Calculated properties

antipolar orthorhombic (Pbca) Hf0.25Zr0.75O2 with Al on 6.25% of the cation sites and compensating vacancies on 1.56% of the O sites, stress-free, one quasi-random Zr23Hf7Al2O63 cell | PBEsol (remark: not checked against measurements) | short lattice constant of the pseudocubic cell: 5.001 Å | bpc (apc ≤ bpc ≤ cpc): 5.059 Å | longest cell edge in the pseudocubic setting: 5.212 Å
an extra Ni atom in amorphous silicon oxycarbide with 9% C and no H, charge +2, mean over cells' lowest sites | r2SCAN (remark: this method missed its lab check; the glass is a bond-switching model) | nearest-neighbor distance of Ni: 1.92 Å